D019 WIr3 in P63/mmc, (10-11) surface, 16.1 Å film; HSE; calculated E$_g$ 0.00 eV
Ga6AlAsSb6 in R3m, neutral Al-on-Sb antisite (site 5 of 6), 42-atom cell; GGA-PBEsol; electronic density of states near the Fermi level (within about 0.4 eV) 0.177 states/eV per atom
tetragonal Ti$_3$CrRu$_4$(110) surface in P4/mmm, 10.7 Å thin film; r²SCAN; work function Φ 4.56 eV
L12 TaRh$_3$ in Pm$\bar{3}$m, Al$_{\mathrm{Rh}}$ defect, 3.7% Al substitution; r²SCAN; cell parameter a 3.867 Å; ⟨d$_{NN}$⟩ (dopant site, 12-fold coordination) 2.743 Å; atomic volume change ΔΩ/Ω$_0$ 0.219 %
tetragonal UAsS(001) surface in P4/nmm, 7.9 Å thin film; SevenNet-0 (machine-learned potential); γ$_{surf}$ 0.53 J/m²
tetragonal CaIrNiP$_2$(100) surface in I$\bar{4}$m2, 5.9 Å thin film; optB88-vdW; γ$_{surf}$ 1.32 J/m²
tetragonal SrNi$_4$P$_2$(001) surface in P4$_2$/mnm, 5.2 Å thin film; r²SCAN; nearest-neighbor distance averaged over all atoms 2.306 Å; distance between the top and bottom atomic planes of the slab 4.618 Å; minimum atomic pair distance r$_{min}$ 2.175 Å
tetragonal BaZn$_2$AsSb(100) surface in P4/nmm, 7.3 Å thin film; GGA-PBEsol; γ$_{surf}$ 0.53 J/m²